First-principles data

compound & symmetry & system & experiment & functional & result \\
\hline
ordered Cd$_{0.5}$Zn$_{0.5}$S & R3m & -0.5% equibiaxial strain in (10-10) & - & PET-OMat-S (machine-learned potential) & min. optical phonon freq. at Γ (imag. as negative) 53.74 cm^-1 \\
cotunnite-type SnCl2 & Pnma & +3% biaxial strain in the (100) plane & - & GLLB-SC & hole effective mass (harmonic mean over directions) 1.232 mₑ \\
Eu$_{2}$Pt$_{9}$Ga & Cmmm & - & - & PBE+U & V/N 18.9 Å3/atom \\
rutile (TiO$_{2}$) & - & under biaxial strain of +1.5% in the (100) plane, other dimensions fixed & unstrained TiO2 (rutile, P42/mnm): band gap 3.1 eV (bulk) & GGA-PBEsol & calculated band gap 1.77 eV \\